Computed values

- Gd3CSb (Pm-3m), +6.75% shear strain between [110] and [001]: PBE theoretical band gap 0.00 eV
- SnSe, two-dimensional (2D) nanosheet: LDA lowest optical phonon at the zone centre (negative if imaginary) 158.2 cm⁻¹